First-principles data

TlLaSe2 (R-3m) was studied in r2SCAN+rVV10, where its magnetization M equals 0.00 μB per atom.